Calculated properties

Crystal  Case  Theory  Remark  Result
free-standing ZrO2 slab (parent phase: antipolar orthorhombic Pbca, orientation: (001), cation layers: 5)  hkl relative to a 10.1 Å × 5.3 Å × 5.1 Å cell, unpassivated  one-shot HSE06 on r2SCAN+rVV10 orbitals and geometries  not checked against measurements; the k-mesh can miss a band edge  ionisation energy (mean of both faces) 7.75 eV; electron affinity (mean of both faces) 2.67 eV; computed band gap (counting any surface states) 5.1 eV
PF3_ad on the mixed Ni–Si termination of NiSi(111) already covered by Si adatoms at an areal density of 13.0 nm⁻²  lateral cell area: 1.54 nm²  rev-vdW-DF2  this method missed its lab check on clean surfaces; the search may have missed a lower arrangement of the layer; the clean surface's cell may differ in width  change in adsorption energy from the clean surface (positive if weaker) 0.52 eV